Computed values

## α-cristobalite SiO2(101) with 4.9 single silanols per nm², reaction O-Ta(NMe2)4* → O-Ta(NMe2)2(NMeCH2)* + HNMe2 (hydrogen transfer between ligands; following O-H* + Ta(NMe2)5 → O-Ta(NMe2)4* + HNMe2; the grafted Ta is bonded to one O of the surface), 1.63 nm² cell
r²SCAN+rVV10 results
highest occupied orbital energy E<sub>HOMO</sub> of the reacted slab (vacuum level at zero, any gaseous product desorbed): -5.31 eV
vacuum-aligned lowest empty level of the slab after reaction and purge of any gaseous product: -1.12 eV
change in outward dipole moment per cell from the pre-reaction to the post-reaction surface (any gaseous product removed): -0.17 e Å